- the reaction Ru(hfac)2(CO)2* + O* → Ru(CF3C(O)CC(CF3)O)(hfac)(CO)2* + OH* on Ru(0001) precovered with 5.0 O per nm², 1.59 nm² cell, hfac: hexafluoroacetylacetonate: rev-vdW-DF2 (remark: this method missed its lab check on clean surfaces' barriers; the clean surface's cell may differ in width) change in transition-state energy from the clean surface, with both energies relative to the gas 1.30 eV